r2SCAN meta-GGA run on a-InGaO (In:Ga = 2:1), O atom (bonded to 4 In; 3.54 Å from the defect) at interstitial H (charge -1; as a hydroxyl; nearest metals Ga at 2.3 Å, In at 2.4 Å, In at 2.5 Å, In at 2.7 Å and In at 2.8 Å) (remark: not checked against measurements; a learned potential made the glass; it may ionize in a larger cell; metals trap two of the electrons, and in HSE06 such forms are almost never as stable as charge +1; without the cell's charged background, about 0.2 eV higher per unit of positive charge; with the core hole its sign may differ) finished: O 1s binding energy shift in the initial-state approximation, relative to the O mean in the pristine film = -0.72 eV, initial-state O 1s core-level binding energy shift relative to the same atom in the defect-free structure = -0.34 eV
r2SCAN meta-GGA run on a-GaZnO (Ga:Zn = 1:1), O atom (bonded to 2 Ga and 1 Zn; 1.96 Å from the defect) at an O vacancy (charge +2; the missing O was bonded to 2 Ga and 1 Zn; nearest metals Ga at 2.0 Å, Ga at 2.1 Å, Zn at 2.5 Å, Ga at 3.3 Å and Ga at 3.4 Å) (remark: not checked against measurements; a learned potential made the glass; without the cell's charged background, about 0.2 eV higher per unit of positive charge; with the core hole its sign may differ) finished: O 1s binding energy shift in the initial-state approximation, relative to the O mean in the pristine film = 0.48 eV, initial-state O 1s core-level binding energy shift relative to the same atom in the defect-free structure = 1.01 eV
r2SCAN meta-GGA run on amorphous Ga2O3, O atom (bonded to 3 Ga; 3.44 Å from the defect) at interstitial H (charge -1; as H on metal; nearest metals Ga at 1.5 Å, Ga at 2.6 Å, Ga at 2.6 Å, Ga at 2.7 Å and Ga at 3.4 Å) (remark: not checked against measurements; a learned potential made the glass; usually not the lowest form at this charge; without the cell's charged background, about 0.2 eV higher per unit of positive charge; with the core hole its sign may differ) finished: O 1s binding energy shift in the initial-state approximation, relative to the O mean in the pristine film = 0.24 eV, initial-state O 1s core-level binding energy shift relative to the same atom in the defect-free structure = -0.01 eV
r2SCAN meta-GGA run on a-InGaO (In:Ga = 1:2), O atom (bonded to 1 In and 2 Ga; 2.70 Å from the defect) at an O vacancy holding one H (charge +1; as H on metal; the missing O was bonded to 3 Ga; nearest metals Ga at 1.9 Å, Ga at 1.9 Å, Ga at 2.6 Å, In at 3.2 Å and Ga at 3.3 Å) (remark: not checked against measurements; a learned potential made the glass; without the cell's charged background, about 0.2 eV higher per unit of positive charge; with the core hole its sign may differ) finished: O 1s binding energy shift in the initial-state approximation, relative to the O mean in the pristine film = -0.49 eV, initial-state O 1s core-level binding energy shift relative to the same atom in the defect-free structure = -0.10 eV
r2SCAN meta-GGA run on a-GaZnO (Ga:Zn = 5:1), O atom (bonded to 3 Ga; 3.25 Å from the defect) at an O vacancy (charge 0; the missing O was bonded to 3 Ga; nearest metals Ga at 1.5 Å, Ga at 1.6 Å, Ga at 2.3 Å, Ga at 3.4 Å and Ga at 3.4 Å) (remark: not checked against measurements; a learned potential made the glass; with the core hole its sign may differ) finished: O 1s binding energy shift in the initial-state approximation, relative to the O mean in the pristine film = -0.68 eV, initial-state O 1s core-level binding energy shift relative to the same atom in the defect-free structure = -0.10 eV
r2SCAN meta-GGA run on a-InZnO (In:Zn = 1:5), O atom (bonded to 1 In and 3 Zn; 2.88 Å from the defect) at an O vacancy holding one H (charge -1; as H on metal; the missing O was bonded to 2 In and 2 Zn; nearest metals Zn at 1.8 Å, In at 2.3 Å, In at 2.4 Å, Zn at 2.7 Å and Zn at 3.6 Å) (remark: not checked against measurements; a learned potential made the glass; it may ionize in a larger cell; metals trap two of the electrons, and in HSE06 such forms are almost never as stable as charge +1; without the cell's charged background, about 0.2 eV higher per unit of positive charge; with the core hole its sign may differ) finished: O 1s binding energy shift in the initial-state approximation, relative to the O mean in the pristine film = 0.00 eV, initial-state O 1s core-level binding energy shift relative to the same atom in the defect-free structure = 0.22 eV
r2SCAN meta-GGA run on amorphous In-Ga-Zn oxide (In:Ga:Zn = 1:4:1), O atom (bonded to 2 In and 2 Ga; 3.86 Å from the defect) at interstitial H (charge -1; as H on metal; nearest metals In at 1.8 Å, Ga at 2.2 Å, Ga at 2.5 Å, Ga at 2.7 Å and In at 2.8 Å) (remark: not checked against measurements; a learned potential made the glass; usually not the lowest form at this charge; includes a lasting rearrangement of the glass; without the cell's charged background, about 0.2 eV higher per unit of positive charge; with the core hole its sign may differ) finished: O 1s binding energy shift in the initial-state approximation, relative to the O mean in the pristine film = -0.40 eV, initial-state O 1s core-level binding energy shift relative to the same atom in the defect-free structure = -0.47 eV
r2SCAN meta-GGA run on amorphous phase of In-Ga-Zn-O with 2:3:1 cation stoichiometry, O atom (bonded to 3 In and 1 Ga; 2.51 Å from the defect) at an O vacancy holding two H (charge +2; as one H on metal and a hydroxyl; the missing O was bonded to 1 In and 2 Ga; nearest metals Ga at 1.9 Å, In at 2.1 Å, Ga at 2.5 Å, In at 3.1 Å and Ga at 3.5 Å) (remark: not checked against measurements; a learned potential made the glass; without the cell's charged background, about 0.2 eV higher per unit of positive charge; with the core hole its sign may differ) finished: O 1s binding energy shift in the initial-state approximation, relative to the O mean in the pristine film = 0.70 eV, initial-state O 1s core-level binding energy shift relative to the same atom in the defect-free structure = 0.65 eV
r2SCAN meta-GGA run on amorphous Ga-Zn oxide (Ga:Zn = 2:1), O atom (bonded to 2 Ga and 1 Zn; 2.70 Å from the defect) at an O vacancy with one H 4.1 Å away (charge -1; as H on metal; the missing O was bonded to 2 Ga and 1 Zn; the metals nearest to the vacant site are Zn at 1.3 Å, Ga at 1.4 Å, Ga at 2.5 Å, Ga at 3.3 Å and Ga at 3.7 Å) (remark: not checked against measurements; a learned potential made the glass; metals trap two of the electrons; includes a lasting rearrangement of the glass; without the cell's charged background, about 0.2 eV higher per unit of positive charge; with the core hole its sign may differ) finished: O 1s binding energy shift in the initial-state approximation, relative to the O mean in the pristine film = 0.00 eV, initial-state O 1s core-level binding energy shift relative to the same atom in the defect-free structure = -0.33 eV
r2SCAN meta-GGA run on a-InZnO (In:Zn = 5:1), O atom (bonded to 4 In; 3.62 Å from the defect) at interstitial H (charge -1; as H on metal; nearest metals Zn at 1.8 Å, In at 2.0 Å, In at 3.3 Å, In at 3.3 Å and In at 3.4 Å) (remark: not checked against measurements; a learned potential made the glass; usually not the lowest form at this charge; without the cell's charged background, about 0.2 eV higher per unit of positive charge; with the core hole its sign may differ) finished: O 1s binding energy shift in the initial-state approximation, relative to the O mean in the pristine film = 0.19 eV, initial-state O 1s core-level binding energy shift relative to the same atom in the defect-free structure = -0.01 eV
r2SCAN meta-GGA run on a-InGaO (In:Ga = 3:1), O atom (bonded to 3 In and 1 Ga; 3.52 Å from the defect) at an O vacancy holding one H (charge +1; as H on metal; the missing O was bonded to 3 In and 1 Ga; nearest metals Ga at 2.0 Å, In at 2.1 Å, In at 2.2 Å, In at 2.4 Å and In at 3.6 Å) (remark: not checked against measurements; a learned potential made the glass; without the cell's charged background, about 0.2 eV higher per unit of positive charge; with the core hole its sign may differ) finished: O 1s binding energy shift in the initial-state approximation, relative to the O mean in the pristine film = 0.23 eV, initial-state O 1s core-level binding energy shift relative to the same atom in the defect-free structure = 0.08 eV
r2SCAN meta-GGA run on amorphous In-Ga-Zn oxide (In:Ga:Zn = 1:3:6), O atom (of a hydroxyl; neighbours Zn at 2.01 Å (which has 4 O), Zn at 2.01 Å (4 O), Ga at 2.03 Å (5 O); H at 0.997 Å; 1.0 Å from the defect) at interstitial H (charge +1; as a hydroxyl; nearest metals Zn at 2.3 Å, Zn at 2.4 Å, Ga at 2.5 Å, Zn at 2.6 Å and Ga at 2.7 Å) (remark: not checked against measurements; a learned potential made the glass; without the cell's charged background, about 0.2 eV higher per unit of positive charge; with the core hole its sign may differ) finished: O 1s binding energy shift in the initial-state approximation, relative to the O mean in the pristine film = 0.40 eV, initial-state O 1s core-level binding energy shift relative to the same atom in the defect-free structure = 0.91 eV